First-principles data

Task: estimate the r²SCAN result for an In atom (bonded to 5 O; 3.75 Å from the defect) at interstitial H (charge +1; as a hydroxyl; nearest metals Zn at 2.3 Å, Zn at 2.5 Å, In at 2.7 Å, Zn at 2.7 Å and In at 2.9 Å) in indium zinc oxide (amorphous, 1 In per 1 Zn) (remark: such values missed their lab check, which had only other elements; a learned potential made the glass; includes a lasting rearrangement of the glass).
Answer: quadrupole coupling C_Q of ¹¹⁵In 250 MHz and field-gradient asymmetry η 0.77

Task: estimate the r²SCAN result for an In atom (bonded to 6 O at 2.11 to 2.51 Å) in amorphous In-Ga oxide (In:Ga = 3:1) (defect-free, quenched sample 1) (remark: such values missed their lab check, which had only other elements; a learned potential made the glass).
Answer: quadrupole coupling C_Q of ¹¹⁵In 253 MHz and field-gradient asymmetry η 0.75

Q: What does HSE06 on r2SCAN geometries give for an In atom (bonded to 5 O at 2.05 to 2.22 Å) in amorphous InGaZnO4 of low density (5.24 g/cm³) (defect-free, quenched sample 6) (remark: such values missed their lab check, which had only other elements; a learned potential made the glass)?
A: The quadrupole coupling C_Q of ¹¹⁵In is 163 MHz.

Q: What does LAK on r2SCAN geometries give for an In atom (bonded to 5 O; 2.06 Å from the defect) at an O vacancy (charge 0; the missing O was bonded to 3 In and 1 Ga; nearest metals In at 2.1 Å, In at 2.1 Å, Ga at 2.2 Å, In at 2.4 Å and In at 2.6 Å) in amorphous In-Ga-Zn oxide (In:Ga:Zn = 3:1:1) (remark: such values missed their lab check, which had only other elements; a learned potential made the glass; it may ionize in a larger cell)?
A: The quadrupole coupling C_Q of ¹¹⁵In is -199 MHz.

Task: estimate the r²SCAN result for an In atom (bonded to 6 O at 2.08 to 2.25 Å) in indium gallium oxide (amorphous, 2 In per 1 Ga) (melt-quench model no. 2, without defects) (remark: such values missed their lab check, which had only other elements; a learned potential made the glass).
Answer: quadrupole coupling C_Q of ¹¹⁵In -160 MHz and field-gradient asymmetry η 0.41

Q: What does r²SCAN give for an In atom (bonded to 5 O; 3.93 Å from the defect) at an O vacancy holding one H (charge +1; as H on metal; the missing O was bonded to 1 In, 1 Ga and 2 Zn; nearest metals Ga at 1.7 Å, Zn at 2.1 Å, In at 2.5 Å, Zn at 2.8 Å and Zn at 3.5 Å) in amorphous oxide with a metal composition of In:Ga:Zn = 4:2:3 (remark: such values missed their lab check, which had only other elements; a learned potential made the glass)?
A: The quadrupole coupling C_Q of ¹¹⁵In is -223 MHz and the field-gradient asymmetry η is 0.75.

Task: estimate the HSE06 on r2SCAN geometries result for an In atom (with a share of the trapped electrons; neighbours O at 2.12, 2.32, 2.37, 2.42 and 2.51 Å; nearest metal In at 2.93 Å; 1.87 Å from the defect) at an O vacancy holding one H (charge -1; as H on metal; the missing O was bonded to 3 In; nearest metals In at 1.7 Å, In at 1.9 Å, In at 2.4 Å, Ga at 3.4 Å and In at 3.4 Å) in indium gallium oxide (amorphous, 1 In per 1 Ga) (remark: such values missed their lab check, which had only other elements; a learned potential made the glass; metals trap two of the electrons, and in HSE06 such forms are almost never as stable as charge +1).
Answer: quadrupole coupling C_Q of ¹¹⁵In -311 MHz and field-gradient asymmetry η 0.29

Q: What does r²SCAN give for an In atom (bonded to 5 O; 3.88 Å from the defect) at interstitial H (charge -1; as a hydroxyl; nearest metals In at 2.4 Å, In at 2.4 Å, In at 2.5 Å, In at 2.9 Å and Ga at 3.0 Å) in amorphous oxide with a metal composition of In:Ga:Zn = 4:1:1 (remark: such values missed their lab check, which had only other elements; a learned potential made the glass; metals trap two of the electrons, and in HSE06 such forms are almost never as stable as charge +1; includes a lasting rearrangement of the glass)?
A: The quadrupole coupling C_Q of ¹¹⁵In is 133 MHz and the field-gradient asymmetry η is 0.88.

Q: What does LAK on r2SCAN geometries give for an In atom (with a share of the trapped electrons; neighbours O at 2.20, 2.21, 2.22, 2.30 and 2.45 Å; nearest metal Ga at 2.71 Å; 1.98 Å from the defect) at an O vacancy (charge 0; the missing O was bonded to 1 In, 1 Ga and 2 Zn; nearest metals Ga at 1.5 Å, In at 2.0 Å, Zn at 2.1 Å, Zn at 2.8 Å and Zn at 2.9 Å) in amorphous oxide with a metal composition of In:Ga:Zn = 5:1:6 (remark: such values missed their lab check, which had only other elements; a learned potential made the glass)?
A: The quadrupole coupling C_Q of ¹¹⁵In is -269 MHz and the field-gradient asymmetry η is 0.40.

Q: What does HSE06 on r2SCAN geometries give for an In atom (bonded to 5 O; 3.77 Å from the defect) at interstitial H (charge -1; as H on metal; nearest metals Zn at 1.7 Å, Ga at 1.7 Å, Zn at 2.8 Å, Zn at 2.9 Å and Ga at 3.1 Å) in amorphous In-Ga-Zn oxide (In:Ga:Zn = 5:1:3) (remark: such values missed their lab check, which had only other elements; a learned potential made the glass; usually not the lowest form at this charge; includes a lasting rearrangement of the glass)?
A: The quadrupole coupling C_Q of ¹¹⁵In is -429 MHz.

Task: estimate the HSE06 on r2SCAN geometries result for an In atom (bonded to 5 O at 2.10 to 2.23 Å) in amorphous oxide with a metal composition of In:Ga:Zn = 2:2:1 (melt-quench model no. 5, without defects) (remark: such values missed their lab check, which had only other elements; a learned potential made the glass; the sign means little, as η is near 1).
Answer: quadrupole coupling C_Q of ¹¹⁵In -202 MHz

Q: What does r²SCAN give for an In atom (with a share of the trapped electrons; neighbours O at 2.07, 2.08, 2.11 and 2.19 Å; nearest metal In at 3.15 Å; 3.18 Å from the defect) at interstitial H (charge -1; as a hydroxyl; nearest metals In at 2.4 Å, In at 2.7 Å, In at 2.7 Å, In at 2.8 Å and In at 3.0 Å) in indium gallium oxide (amorphous, 1 In per 2 Ga) (remark: such values missed their lab check, which had only other elements; a learned potential made the glass; it may ionize in a larger cell; metals trap two of the electrons, and in HSE06 such forms are almost never as stable as charge +1; includes a lasting rearrangement of the glass)?
A: The quadrupole coupling C_Q of ¹¹⁵In is -225 MHz and the field-gradient asymmetry η is 0.46.